DD-r²SCANH gives SnIrTiLi (F-43m, #216) a theoretical min. direct gap of 2.016 eV.

HSE06 predicts that TiSn2HfS8 (C2/m, #12) (biaxially strained by +3.6% in the (001) plane, cell otherwise fixed) has a theoretical min. direct gap of 0.734 eV, an E_strained − E_unstrained of 18.36 meV per atom and an average in-plane stress (tensile positive) of 3.555 GPa.

PBEsol predicts that Al2GaInCu4S8 (Amm2, #38) (-2% [100] uniaxial strain) has a theoretical min. direct gap of 0.670 eV.

sX-LDA predicts that Bi2CuAgO2Se2 (P-4m2, #115) has a theoretical min. direct gap of 1.396 eV.

HSE06 gives Rb4Te3Se (Pm, #6) ((001)-plane biaxial strain: -1.5%) a theoretical min. direct gap of 1.695 eV, a harmonic mean of the directional hole effective masses of 0.656 m_0, an E_strained − E_unstrained of 1.231 meV per atom and an average in-plane stress (tensile positive) of -0.337 GPa.

PBEsol predicts that Ba5N2SeS (Cm, #8) (using the Sr5N2SeS cell parameters) has a theoretical min. direct gap of 0.881 eV.

PBEsol predicts that ZrY2CaO6 (R3, #146) has a theoretical min. direct gap of 4.723 eV.

HSE06 predicts that Ca10SeSTe8 (C222, #21) has a theoretical min. direct gap of 3.234 eV.